DFT results

With r²SCAN, we obtain for rhombohedral C1 Ta3 (space group R-3m) an adsorption energy of H by r2SCAN of -1.427 eV.

Calculations on cubic Ga2 Li1 Pt1 (space group Fm-3m) with r²SCAN yield an adsorption energy of H by r2SCAN of -0.06 eV.

With r²SCAN, we obtain for a (01-12) slab of rhombohedral Al1 Ta12 (space group R-3m) (slab: large) an adsorption energy of H by r2SCAN of -1.09 eV.

Calculations on the (001) surface of NpPd5Al2 (space group I4/mmm) with r²SCAN yield an adsorption energy of H by r2SCAN of -0.90 eV.

Calculations on a (10-10) slab of hexagonal N2 Ti3 Zn1 (space group P6_3/mmc) with r²SCAN yield an adsorption energy of H by r2SCAN of -0.94 eV, an adsorption energy of OH by r2SCAN of -2.409 eV and an adsorption energy of H less that of OH by r2SCAN of 1.47 eV.

With r²SCAN, we obtain for the (001) surface of InMo6Se4S4 (space group P1) an adsorption energy of H by r2SCAN of 0.08 eV, an adsorption energy of Cl by r2SCAN of -0.87 eV and an adsorption energy of H less that of Cl by r2SCAN of 0.95 eV.

With r²SCAN, we obtain for a (112) slab of orthorhombic C1 Co2 Ge1 Y1 (space group Cmcm) an adsorption energy of H by r2SCAN of -1.046 eV, an adsorption energy of CO by r2SCAN of -2.63 eV and an adsorption energy of H less that of CO by r2SCAN of 1.59 eV.

With r²SCAN, we obtain for the (100) surface of Pt5Ge2 (space group C2/c) an adsorption energy of H by r2SCAN of -0.30 eV, an adsorption energy of O by r2SCAN of 1.32 eV and an adsorption energy of H less that of O by r2SCAN of -1.62 eV.

With r²SCAN, we obtain for a (11-21) slab of hexagonal Pd1 Tb1 Tl1 (space group P-62m) an adsorption energy of H by r2SCAN of -0.63 eV, an adsorption energy of S by r2SCAN of -2.564 eV and an adsorption energy of H less that of S by r2SCAN of 1.94 eV.

Calculations on a (210) slab of orthorhombic Mn1 Pd2 (space group Pnma) with r²SCAN yield an adsorption energy of H by r2SCAN of -0.53 eV, an adsorption energy of O by r2SCAN of 0.03 eV and an adsorption energy of H less that of O by r2SCAN of -0.56 eV.

With r²SCAN, we obtain for a (111) slab of cubic Au1 Ti6 Zn1 (space group Fm-3m) (slab: large) an adsorption energy of H by r2SCAN of -1.33 eV, an adsorption energy of O by r2SCAN of -3.89 eV and an adsorption energy of H less that of O by r2SCAN of 2.56 eV.

Calculations on the (110) surface of MnCo (space group Pm-3m) with r²SCAN yield an adsorption energy of H by r2SCAN of -0.91 eV, an adsorption energy of S by r2SCAN of -2.86 eV and an adsorption energy of H less that of S by r2SCAN of 1.96 eV.

With r²SCAN, we obtain for a (110) slab of tetragonal WSi2 (slab: large) an adsorption energy of H by r2SCAN of -0.40 eV, an adsorption energy of CO by r2SCAN of -2.20 eV and an adsorption energy of H less that of CO by r2SCAN of 1.80 eV.

Calculations on a (111) slab of L12 Cu3Ag (space group Pm-3m) with r²SCAN yield an adsorption energy of H by r2SCAN of -0.308 eV.

With r²SCAN, we obtain for the (001) surface of Pd2Ag4Zn (space group I4/mmm) (slab: large) an adsorption energy of H by r2SCAN of 0.20 eV, an adsorption energy of S by r2SCAN of -0.973 eV and an adsorption energy of H less that of S by r2SCAN of 1.17 eV.

Calculations on a (0001) slab of hexagonal B5 Ir3 W2 (space group P-6m2) (slab: large) with r²SCAN yield an adsorption energy of H by r2SCAN of -0.988 eV.